Calculated properties

Crystal; Space group; System; Method; Remark; Result
HfO2; Pca2_1; C-F pair (C_O–F_O), S = 1/2 center of charge 0 and roughly C1 symmetry, on one O site coordinated by 3 Hf at 2.10 Å on average and another by 4 Hf at 2.18 Å on average; PBEsol on HSE06 geometries; "this charge is never the stable one; the electron may be partly the host's own"; "net spin magnetization summed over all C sites 0.62 electrons; net spin magnetization summed over all F sites 0.00 electrons; net spin magnetization summed over all Hf sites 0.13 electrons; net spin magnetization summed over all O sites 0.25 electrons"
3C-SiC; F-43m; P on Si's site next to interstitial H, 3C polytype, charge +1, spin 1/2, about C3v symmetry; DD-PBE0 on HSE06 geometries; this charge is never the stable one; "net spin magnetization summed over all C sites 0.31 electrons; net spin magnetization summed over all H sites 0.04 electrons; net spin magnetization summed over all P sites 0.35 electrons; net spin magnetization summed over all Si sites 0.30 electrons"
monoclinic ZrO2; P2_1/c; C-Ge pair (C_O–Ge_Zr), S = 1/2 center of charge -1 and roughly C1 symmetry, on the O site coordinated by 4 Zr at 2.21 Å on average; r²SCAN on HSE06 geometries; this charge is never the stable one; "net spin magnetization summed over all C sites 0.72 electrons; net spin magnetization summed over all Ge sites 0.00 electrons; net spin magnetization summed over all O sites 0.18 electrons; net spin magnetization summed over all Zr sites 0.10 electrons"
cubic diamond (C); -; Y substitutional (Y_C), q = +2, S = 3/2, approximately C_3v symmetry; HSE; the ground state is unsure; "net spin magnetization summed over all C sites 2.70 electrons; net spin magnetization summed over all Y sites 0.30 electrons"
beta-Ga2O3; C2/m; C-Ca pair (C_O–Ca_Ga), defect charge 0, electron spin 1/2, O site with 3 O–Ga bonds averaging 1.91 Å and Ga site with 6 Ga–O bonds averaging 2.00 Å, symmetry approx. C1; PBEsol on HSE06 geometries; -; "net spin magnetization summed over all C sites 0.66 electrons; net spin magnetization summed over all Ca sites 0.04 electrons; net spin magnetization summed over all Ga sites 0.05 electrons; net spin magnetization summed over all O sites 0.25 electrons"